DFT results

When a Ga atom (bonded to 5 O at 1.88 to 1.97 Å) in a-In-Ga-O (cation ratio In:Ga = 1:5) (defect-free, quenched sample 5) is calculated with r²SCAN with semicore states (remark: such values missed their lab check; a learned potential made the glass), the ⁷¹Ga NMR quadrupolar coupling parameter C_Q is 18.3 MHz.

We ran LAK on r²SCAN geometries on a Ga atom (bonded to 4 O at 1.80 to 1.87 Å) in a-In-Ga-O (cation ratio In:Ga = 1:1) (defect-free, quenched sample 7) (remark: such values missed their lab check; a learned potential made the glass) and found that its ⁷¹Ga NMR quadrupolar coupling parameter C_Q is -19.3 MHz.

When a Ga atom (bonded to 5 O; 2.72 Å from the defect) at interstitial H (charge +1; as a hydroxyl; nearest metals In at 2.5 Å, In at 2.5 Å, In at 2.7 Å, Ga at 2.7 Å and Ga at 2.7 Å) in a-In-Ga-O (cation ratio In:Ga = 1:2) is calculated with LAK on r²SCAN geometries (remark: such values missed their lab check; a learned potential made the glass), the ⁷¹Ga NMR quadrupolar coupling parameter C_Q is -16.0 MHz.

When a Ga atom (bonded to 5 O; 3.70 Å from the defect) at an O vacancy holding one H (charge -1; as H on metal; the missing O was bonded to 2 Ga and 1 Zn; nearest metals Ga at 1.6 Å, Ga at 1.6 Å, Zn at 2.3 Å, Ga at 2.9 Å and Ga at 3.1 Å) in a-Ga-Zn-O (cation ratio Ga:Zn = 5:1) is calculated with DFT-r2SCAN (remark: such values missed their lab check; a learned potential made the glass; metals trap two of the electrons; the sign means little, as η is near 1), the ⁷¹Ga NMR quadrupolar coupling parameter C_Q is 9.0 MHz and the quadrupole asymmetry parameter η is 1.

We ran HSE06 on r²SCAN geometries on a Ga atom (bonded to 5 O; 3.37 Å from the defect) at an O vacancy with one H 3.9 Å away (charge -1; as H on metal; the missing O was bonded to 2 Ga and 1 Zn; the metals nearest to the vacant site are Ga at 1.3 Å, Ga at 2.1 Å, In at 2.1 Å, Ga at 3.3 Å and Ga at 3.4 Å) in amorphous oxide with a metal composition of In:Ga:Zn = 1:2:1 (remark: such values missed their lab check; a learned potential made the glass; metals trap two of the electrons, and in HSE06 such forms are almost never as stable as charge +1; the sign means little, as η is near 1) and found that its ⁷¹Ga NMR quadrupolar coupling parameter C_Q is -18.7 MHz.

We ran HSE06 on r²SCAN geometries on a Ga atom (bonded to 5 O; 4.00 Å from the defect) at an O vacancy (charge 0; the missing O was bonded to 1 In, 1 Ga and 1 Zn; nearest metals In at 1.8 Å, Ga at 2.0 Å, Zn at 2.2 Å, In at 3.3 Å and In at 3.5 Å) in amorphous oxide with a metal composition of In:Ga:Zn = 2:3:1 (remark: such values missed their lab check; a learned potential made the glass; includes a lasting rearrangement of the glass; the sign means little, as η is near 1) and found that its ⁷¹Ga NMR quadrupolar coupling parameter C_Q is -16.9 MHz.

We ran LAK on r²SCAN geometries on a Ga atom (bonded to 4 O; 2.48 Å from the defect) at interstitial H (charge -1; as a hydroxyl; nearest metals Zn at 2.5 Å, Ga at 2.5 Å, Zn at 2.5 Å, Ga at 2.7 Å and Zn at 3.0 Å) in amorphous oxide with a metal composition of In:Ga:Zn = 1:3:6 (remark: such values missed their lab check; a learned potential made the glass; metals trap two of the electrons, and in HSE06 such forms are almost never as stable as charge +1; includes a lasting rearrangement of the glass) and found that its ⁷¹Ga NMR quadrupolar coupling parameter C_Q is 17.2 MHz.

When a Ga atom (bonded to 4 O; 2.96 Å from the defect) at an O vacancy with one H 3.6 Å away (charge -1; as H on metal; the missing O was bonded to 1 Ga and 3 Zn; the metals nearest to the vacant site are Zn at 1.2 Å, Ga at 1.6 Å, Zn at 2.4 Å, Ga at 3.0 Å and Ga at 3.5 Å) in amorphous oxide with a metal composition of In:Ga:Zn = 1:3:2 is calculated with LAK on r²SCAN geometries (remark: such values missed their lab check; a learned potential made the glass; metals trap two of the electrons, and in HSE06 such forms are almost never as stable as charge +1), the ⁷¹Ga NMR quadrupolar coupling parameter C_Q is 22.3 MHz.

We ran r²SCAN with semicore states on a Ga atom (bonded to 4 O at 1.83 to 1.89 Å) (the lower in coupling of 2 such) in a-Ga-Zn-O (cation ratio Ga:Zn = 2:1) (defect-free, quenched sample 3) (remark: such values missed their lab check; a learned potential made the glass; the sign means little, as η is near 1) and found that its ⁷¹Ga NMR quadrupolar coupling parameter C_Q is -14.2 MHz.

When a Ga atom (bonded to 5 O at 1.83 to 2.08 Å) in a-Ga-Zn-O (cation ratio Ga:Zn = 1:1) (defect-free, quenched sample 8) is calculated with r²SCAN with semicore states (remark: such values missed their lab check; a learned potential made the glass), the ⁷¹Ga NMR quadrupolar coupling parameter C_Q is -22.8 MHz.

When a Ga atom (bonded to 4 O; 3.18 Å from the defect) at an O vacancy holding one H (charge +1; as H on metal; the missing O was bonded to 1 In and 3 Ga; nearest metals Ga at 1.9 Å, Ga at 2.1 Å, Ga at 2.5 Å, In at 2.5 Å and Ga at 3.2 Å) in amorphous oxide with a metal composition of In:Ga:Zn = 1:4:1 is calculated with LAK on r²SCAN geometries (remark: such values missed their lab check; a learned potential made the glass), the ⁷¹Ga NMR quadrupolar coupling parameter C_Q is 15.8 MHz.

We ran DFT-r2SCAN on a Ga atom (bonded to 4 O; 3.65 Å from the defect) at interstitial H (charge -1; as H on metal; nearest metals Zn at 1.6 Å, Zn at 1.8 Å, Zn at 3.1 Å, Zn at 3.2 Å and Ga at 3.3 Å) in a-Ga-Zn-O (cation ratio Ga:Zn = 1:5) (remark: such values missed their lab check; a learned potential made the glass; usually not the lowest form at this charge) and found that its ⁷¹Ga NMR quadrupolar coupling parameter C_Q is 11.4 MHz and its quadrupole asymmetry parameter η is 0.46.

When a Ga atom (bonded to 4 O; 2.87 Å from the defect) at an O vacancy with one H 2.9 Å away (charge -1; as H on metal; the missing O was bonded to 2 In, 1 Ga and 1 Zn; the metals nearest to the vacant site are Ga at 1.6 Å, In at 1.9 Å, Zn at 2.3 Å, In at 2.3 Å and Zn at 3.0 Å) in amorphous oxide with a metal composition of In:Ga:Zn = 2:1:1 is calculated with LAK on r²SCAN geometries (remark: such values missed their lab check; a learned potential made the glass; it may ionize in a larger cell; metals trap two of the electrons, and in HSE06 such forms are almost never as stable as charge +1; the sign means little, as η is near 1), the ⁷¹Ga NMR quadrupolar coupling parameter C_Q is -15.6 MHz.

When a Ga atom (bonded to 4 O at 1.81 to 1.86 Å) (the 2nd highest in coupling of 3 such) in a-In-Ga-O (cation ratio In:Ga = 3:1) (defect-free, quenched sample 7) is calculated with LAK on r²SCAN geometries (remark: such values missed their lab check; a learned potential made the glass), the ⁷¹Ga NMR quadrupolar coupling parameter C_Q is -10.3 MHz.

When a Ga atom (bonded to 4 O; to 5 O without the defect; 2.22 Å from the defect) at an O vacancy holding one H (charge +1; as H on metal; the missing O was bonded to 3 Ga; nearest metals Ga at 1.9 Å, Ga at 2.2 Å, Ga at 2.6 Å, Ga at 2.7 Å and Ga at 2.9 Å) in amorphous Ga2O3 is calculated with HSE06 on r²SCAN geometries (remark: such values missed their lab check; a learned potential made the glass), the ⁷¹Ga NMR quadrupolar coupling parameter C_Q is 29.2 MHz.

We ran DFT-r2SCAN on a Ga atom (bonded to 4 O; to 5 O without the defect; 3.80 Å from the defect) at interstitial H (charge -1; as a hydroxyl; nearest metals In at 2.4 Å, In at 2.5 Å, In at 2.5 Å, In at 2.6 Å and Ga at 3.0 Å) in a-In-Ga-O (cation ratio In:Ga = 2:1) (remark: such values missed their lab check; a learned potential made the glass; metals trap two of the electrons, and in HSE06 such forms are almost never as stable as charge +1; includes a lasting rearrangement of the glass; the sign means little, as η is near 1) and found that its ⁷¹Ga NMR quadrupolar coupling parameter C_Q is 17.6 MHz and its quadrupole asymmetry parameter η is 0.90.

We ran DFT-r2SCAN on a Ga atom (bonded to 5 O; 3.74 Å from the defect) at interstitial H (charge +1; as a hydroxyl; nearest metals In at 2.6 Å, In at 2.6 Å, In at 2.6 Å, Zn at 2.7 Å and Zn at 3.0 Å) in amorphous InGaZnO<sub>4</sub> quenched at 3 K/ps (remark: such values missed their lab check; a learned potential made the glass) and found that its ⁷¹Ga NMR quadrupolar coupling parameter C_Q is -15.6 MHz and its quadrupole asymmetry parameter η is 0.79.

When a Ga atom (bonded to 4 O; 3.66 Å from the defect) at an O vacancy with two H 3.6 and 3.9 Å away (charge +2; as one H on metal and a hydroxyl; the missing O was bonded to 1 In and 3 Zn; the metals nearest to the vacant site are Zn at 1.7 Å, Zn at 2.2 Å, Zn at 2.2 Å, In at 2.5 Å and Zn at 3.0 Å) in amorphous oxide with a metal composition of In:Ga:Zn = 2:1:3 is calculated with HSE06 on r²SCAN geometries (remark: such values missed their lab check; a learned potential made the glass; the sign means little, as η is near 1), the ⁷¹Ga NMR quadrupolar coupling parameter C_Q is -8.4 MHz.

When a Ga atom (bonded to 4 O; 3.44 Å from the defect) at interstitial H (charge -1; as a hydroxyl; nearest metals Ga at 2.3 Å, Zn at 2.4 Å, In at 3.0 Å, Ga at 3.1 Å and In at 3.1 Å) in amorphous oxide with a metal composition of In:Ga:Zn = 1:1:2 is calculated with LAK on r²SCAN geometries (remark: such values missed their lab check; a learned potential made the glass; it may ionize in a larger cell; metals trap two of the electrons, and in HSE06 such forms are almost never as stable as charge +1), the ⁷¹Ga NMR quadrupolar coupling parameter C_Q is 13.9 MHz.

We ran r²SCAN with semicore states on a Ga atom (bonded to 4 O at 1.84 to 1.91 Å) in a-Ga-Zn-O (cation ratio Ga:Zn = 1:2) (defect-free, quenched sample 5) (remark: such values missed their lab check; a learned potential made the glass; the sign means little, as η is near 1) and found that its ⁷¹Ga NMR quadrupolar coupling parameter C_Q is 16.5 MHz.

When a Ga atom (bonded to 4 O; 3.36 Å from the defect) at an O vacancy holding two H (charge +2; as one H on metal and a hydroxyl; the missing O was bonded to 4 In; nearest metals In at 2.1 Å, In at 2.3 Å, In at 2.3 Å, In at 2.6 Å and Ga at 3.5 Å) in amorphous oxide with a metal composition of In:Ga:Zn = 3:1:2 is calculated with HSE06 on r²SCAN geometries (remark: such values missed their lab check; a learned potential made the glass; the sign means little, as η is near 1), the ⁷¹Ga NMR quadrupolar coupling parameter C_Q is 18.7 MHz.